Calculated properties

## monoclinic hafnia, Nb_Hf-S_O complex, charge 0, spin 1/2, on the O site with 3 Hf at a mean 2.08 Å, about C1 symmetry, nucleus: Nb with 6 O at 2.09 to 2.23 Å and 1 S at 2.31 Å, part of the defect and with the most spin
r2SCAN on HSE06 geometries results
net unpaired spin inside the atomic Voronoi polyhedron: 0.722 electrons

## 4H-silicon carbide (space group P6_3mc, hexagonal), S_C-v_C complex, 4H polytype, charge +1, spin 1/2, on the hexagonal site of C and the quasi-cubic site of C, about Cs symmetry, nucleus: Si with 4 C at 1.87 to 1.90 Å, 3.07 Å from the atom with the most spin, mean of 2 alike
DD-PBE0 on HSE06 geometries results
net unpaired spin inside the atomic Voronoi polyhedron: 0.013 electrons